DFT results

When Li substituting for Ga adjacent to Ti substituting for Ga in beta-gallium sesquioxide (C2/m, no. 12) (charge +1, spin 1, on the Ga site with 4 O at a mean 1.84 Å and the Ga site with 6 O at a mean 2.00 Å, about C1 symmetry, nucleus: Ga with 4 O at 1.82 to 1.89 Å, 1.89 Å from the atom with the most spin) is calculated with r²SCAN on HSE06 geometries (remark: the sign means little, as η is near 1), the quadrupole coupling eQVzz/h of ⁶⁹Ga is 21.2 MHz.
When the etch step (*N)3SiF + HF(g) + NH3(g) → (*N)2SiF2 + *NH + NH3(g) (HF breaking the Si-N back bond, with NH3 as the proton's relay) on (10-10) surface of β-Si3N4 terminated by NH2 (4.5 nm⁻²) and NH (4.5 nm⁻²) (1.32 nm² slab model) is calculated with transition-state theory on RPBE//r²SCAN+rVV10 (remark: r2SCAN+rVV10 missed its lab check on barriers), the log10 of the rate constant of crossing the barrier in s⁻¹ (from the adsorbed state, 25 °C) is -13.1, the log10 of the rate constant of crossing the barrier in s⁻¹ (from the adsorbed state, 250 °C) is -2.4 and the log10 of the rate constant of crossing the barrier in s⁻¹ (from the adsorbed state, 600 °C) is 3.4.
When Si substituting for Zr adjacent to Ta substituting for Zr in monoclinic zirconium(IV) oxide (charge 0, spin 1/2, about C1 symmetry, nucleus: O with 1 Si at 1.66 Å and 2 Zr at 2.14 to 2.20 Å, 1.66 Å from the atom with the most spin) is calculated with HSE (remark: this charge is never the stable one), the net p spin on the atom (in its PAW sphere) is 0.037 electrons.
We ran PBEsol on r²SCAN geometries on an extra Ti atom in amorphous WSi2 (relaxed from the largest voids, mean over sites) (remark: the same calculation in r2SCAN missed its lab check; a learned potential made the glass; single hops understate the barrier to diffusion) and found that its solution energy at the easiest hop's saddle (against bulk Ti) is 0.07 eV.